{"compound": "am-HfO2 with a surface OH concentration of 6.7 per nm²", "system": "Hf atom (bonded to 4 F, and to 3 O of the surface) of intact adsorbed HfF4, coverage = 0.84/nm2", "method": "HSE06 ΔSCF on r²SCAN+rVV10 geometries", "remark": "not checked against measurements; one small patch, and a learned potential made the glass; less sure for a transition metal in a compound", "XPS chemical shift of Hf 4f7/2 vs. Hf bonded to 4 F in HfF4(g) [eV]": -3.27}
{"compound": "am-SiO2 with a surface OH concentration of 4.1 per nm²", "system": "Hf atom (in C9H24HfN3; bonded to 3 N, and to O of the surface) of the adsorbed product of the step O-H* + Hf(NEtMe)4 → O-Hf(NEtMe)3* + HNEtMe, coverage = 0.69/nm2", "method": "PBEsol ΔSCF on r²SCAN+rVV10 geometries", "remark": "not checked against measurements; one small patch, and a learned potential made the glass; the surface is metastable, as it has a lower form; the product may have lower forms; less sure for a transition metal in a compound", "Hf 4f7/2 core-level shift with respect to Hf bound to 4 N in gas-phase TEMAH [eV]": 1.01}